Simulation summary

When BaSm2FeS5 (space group #140) is calculated with r2SCAN, the mean field temperature without 4f moments is 271 K, the Curie Weiss temperature without 4f moments is 271 K and the magnon bandwidth is 70 meV. When NdMnPO (space group #129) is calculated with r2SCAN, the mean field temperature without 4f moments is 1620 K, the Curie Weiss temperature without 4f moments is -2490 K, the magnon bandwidth is 238 meV and the fastest magnon speed is 26 km/s. When Pr2MgIrO6 (space group #14) is calculated with r2SCAN, the mean field temperature without 4f moments is 24 K, the Curie Weiss temperature without 4f moments is 24 K, the magnon bandwidth is 25 meV, the spin wave stiffness is 16 meV Å² and the exchange stiffness is 0.05 pJ/m. We ran r²SCAN+U on Dy2Cu(SO4)2(TeO3)2 (space group #2) and found that its mean field temperature without 4f moments is 6.8 K, its Curie Weiss temperature without 4f moments is -6.8 K, its magnon bandwidth is 3.5 meV, its fastest magnon speed is 2.7 km/s and its slowest magnon speed is 0.10 km/s. When DyNi(SO4)(OH)3 (space group #62) is calculated with r²SCAN+U, the mean field temperature without 4f moments is 28 K and the Curie Weiss temperature without 4f moments is -27 K. We ran r2SCAN on Pr3ReO7 (space group #63) and found that its mean field temperature without 4f moments is 294 K and its Curie Weiss temperature without 4f moments is -259 K. We ran r²SCAN+U on SrDy2CuO5 (space group Pnma) and found that its mean field temperature without 4f moments is 28 K, its Curie Weiss temperature without 4f moments is -30 K and its magnon bandwidth is 15 meV.